Simulation summary

| Formula | Case | Functional | Remark | Average change in nitrogen 1s binding energy from its perfect-crystal value for 2 atoms 2.3 Å from the defect center (initial-state approximation) [eV] | Initial-state shift in N 1s core-electron binding energy (ΔCEBE) from its perfect-crystal value, for a single atom 2.4 Å from the defect center [eV] | Initial-state shift in N 1s core-electron binding energy (ΔCEBE) from its perfect-crystal value, for a single atom 2.7 Å from the defect center [eV] | Initial-state shift in N 1s core-electron binding energy (ΔCEBE) from its perfect-crystal value, for a single atom 2.9 Å from the defect center [eV] | Initial-state N 1s BE shift vs. pristine bulk (one atom at 3.0 Å from the defect center, lower-valued of 2 distinct environments there) [eV] | Initial-state chemical shift of the nitrogen 1s binding energy, referenced to the perfect lattice, for the atom with the higher value of 2 distinct kinds lying 3.0 Å from the centre of the defect [eV] |
|---|---|---|---|---|---|---|---|---|---|
| beta-Si3N4 | pair made of a germanium dopant on a silicon site and a vacancy on the nitrogen sublattice, N site (3 × Si, 1.73–1.74 Å), q = -1 | r2SCAN | such values missed their lab check | -0.73 | -1.16 | -0.44 | -0.20 | -0.38 | -0.28 |